DFT results

Q: What does DFT (r2SCAN) give for tetragonal Ga6Ag (space group P4/mmm)?
A: The σ_abs/V for a small spherical nanoparticle in water at λ = 400–700 nm is 4.7 μm²/μm³ and the σ_abs/V for a small spherical nanoparticle in water at λ = 700–1350 nm is 1.9 μm²/μm³.

Q: What does DFT (r2SCAN) give for La8RuAl2 (space group C2/m)?
A: The plasma frequency is 2.29 eV, the √⟨v_F²⟩ is 2.76 ×10⁵ m/s, the product of electrical resistivity ρ and carrier mean free path λ is 27.7 ×10⁻¹⁶ Ω m², the ωp,min is 2.00 eV, the largest principal value of ωp is 2.68 eV and the product of resistivity and electron mean free path along the most favourable axis is 21.2 ×10⁻¹⁶ Ω m².

Task: estimate the DFT (r2SCAN) result for orthorhombic PdLi2F5 (space group Cmcm).
Answer: electron effective mass for density of states calculations 3.9 m₀, electron effective density of states (Nc) at 300 K 2e+20 per cm³, splitting between the lowest CB and the next like-spin CB 0.07 eV, effective mass (holes) 0.97 m₀, DOS effective mass m*_DOS (holes) 5.9 m₀ and Nv at 300 K 3.6e+20 per cm³

Q: What does DFT (r2SCAN) give for Rb2In3 (space group I4/mmm)?
A: The ∂Eg/∂p is 186 meV/GPa, the calculated band-gap deformation potential dE_g/d ln V is -3.48 eV, the calculated derivative of the smallest direct gap with respect to ln V is -3.48 eV and the B is 18.7 GPa.

Q: What does DFT (r2SCAN) give for ScRh3 (space group I4/mmm)?
A: The mean Bader charge on scandium atoms is 1.60 e and the mean Bader charge on rhodium atoms is -0.53 e.

Task: estimate the r2SCAN+rVV10 result for monoclinic SnAgSe (space group P21/c).
Answer: σ_abs/V for a small spherical nanoparticle in water at λ = 400–700 nm 11 μm²/μm³ and σ_abs/V for a small spherical nanoparticle in water at λ = 700–1350 nm 5.6 μm²/μm³

Task: estimate the DFT (r2SCAN) result for tetragonal Ir2LaSi2 (space group I4/mmm).
Answer: ε2^inter(0.5 eV) 17, ε2^inter(0.75 eV) 22, ε2^inter(1 eV) 24, ε2^inter(1.25 eV) 18, ε2^inter(1.5 eV) 14 and ε2^inter(2 eV) 14

Task: estimate the DFT (r2SCAN) result for Rh2MoGa (space group P4/mmm).
Answer: formation energy per atom -0.46 eV per atom

Q: What does DFT (r2SCAN) give for LaRhGa11 (space group C2/m)?
A: The Re εr at 633 nm wavelength is -19 and the imaginary part of the dielectric constant at a wavelength of 633 nm is 31.

Q: What does r2SCAN+rVV10 give for monoclinic SnPtF6 (space group C2/m)?
A: The DOS effective mass m*_DOS (holes) is 12 m₀, the Nv at 300 K is 1.1e+21 per cm³ and the splitting of the top two valence bands is 0.20 eV.

Task: estimate the DFT (r2SCAN) result for Pt3Zn10 (space group Cm).
Answer: DOS at the Fermi level 0.23 per eV per atom

Task: estimate the DFT (r2SCAN) result for Ti2ON2 (space group P1).
Answer: electron effective mass at 23° from [011] 0.83 m₀, electron effective mass me* (14° off the b-axis) 1.0 m₀ and electron effective mass m* along a direction tilted 7° from the reciprocal axis a* 1.1 m₀

Q: What does DFT (r2SCAN) give for monoclinic AlNaAs2O7 (space group P21/c)?
A: The electron effective mass for density of states calculations is 0.47 m₀, the electron effective density of states (Nc) at 300 K is 8e+18 per cm³, the energy distance from the lowest conduction band to the next is 1.40 eV, the effective mass (holes) is 5.5 m₀, the DOS effective mass m*_DOS (holes) is 6.9 m₀ and the Nv at 300 K is 4.6e+20 per cm³.

Q: What does DFT (r2SCAN) give for rhombohedral GaMg3Ba2 (space group R-3m)?
A: The DOS at the Fermi level is 0.80 per eV per atom.

Task: estimate the r2SCAN shifted to the HSE06 gap result for orthorhombic PdZnCuO4 (space group Imma).
Answer: refractive index na at 589 nm 2.68, refractive index for 589 nm light polarised parallel to the b-axis 2.74 and c-axis refractive index at 589 nm 2.74

Q: What does r2SCAN+rVV10 give for tetragonal SrSbSe2F (space group P4/nmm)?
A: The Re εr at 633 nm wavelength is -0.50 and the imaginary part of the dielectric constant at a wavelength of 633 nm is 11.

Task: estimate the hybrid DFT (HSE06) result for Cs3LiP2O7 (space group C2221).
Answer: calculated E_gap 6.48 eV

Task: estimate the hybrid DFT (HSE06) result for monoclinic BaLi2P2O7 (space group C2/c).
Answer: calculated E_gap 7.43 eV

Q: What does DFT (r2SCAN) give for La2NiRhSi4 (space group Amm2)?
A: The formation energy per atom is -0.86 eV per atom.

Q: What does DFT (r2SCAN) give for orthorhombic RhWV6 (space group Cmmm)?
A: The V 3d projected DOS at the Fermi level (states/eV per V atom) is 0.80, the W 5d projected DOS at the Fermi level (states/eV per W atom) is 0.34 and the Rh 4d projected DOS at the Fermi level (states/eV per Rh atom) is 0.23.

Task: estimate the DFT (r2SCAN) result for tetragonal GaAu2Pd5 (space group I4/mmm).
Answer: occupation n_4d per Pd atom 9.3, normalized first moment of the occupied Pd 4d projected density of states about EF -2.47 eV, occupation n_5d per Au atom 9.7, normalized first moment of the occupied Au 5d projected density of states about EF -4.02 eV, occupation n_4s per Ga atom 1.2 and normalized first moment of the occupied Ga 4s projected density of states about EF -6.72 eV

Task: estimate the hybrid DFT (HSE06) result for triclinic C14H24F4N4Ti (space group P-1).
Answer: calculated E_gap 3.51 eV

Q: What does DFT (r2SCAN) give for BiMg2ScO6 (space group R3)?
A: The electron effective mass for density of states calculations is 0.61 m₀, the electron effective density of states (Nc) at 300 K is 1.2e+19 per cm³, the energy distance from the lowest conduction band to the next is 3.40 eV, the effective mass (holes) is 4.5 m₀, the DOS effective mass m*_DOS (holes) is 14 m₀ and the Nv at 300 K is 1.3e+21 per cm³.

Task: estimate the DFT (r2SCAN) result for trigonal Hf2CeBa3O9 (space group P-3m1).
Answer: calculated E_gap 2.64 eV